Simulation summary

With r²SCAN, we obtain for a neutral H interstitial in CdZn2SSe2 (space group I-4m2) (30-atom cell, from the pure elements) a defect formation energy of 2.11 eV.

With PBEsol, we obtain for the point defect $\mathrm{Cu_{Hf}}^{×}$ in As$_{2}$Cu$_{2}$Hf (space group P$\bar{3}$m1) (pure-element reservoirs, 30-atom supercell) a defect formation energy of 3.31 eV.

Calculations on the point defect $\mathrm{V_{Na}}^{×}$ in F$_{5}$KNaNbO (space group P4/nmm) (pure-element reservoirs, 36-atom supercell) with r²SCAN yield a defect formation energy of 7.10 eV.

Calculations on a neutral O vacancy in Sr6Sn2O (space group P21/c) (36-atom cell, from the pure elements) with AM05 (remark: doubtful: it includes the strain energy of another functional's geometry) yield a defect formation energy of 6.13 eV.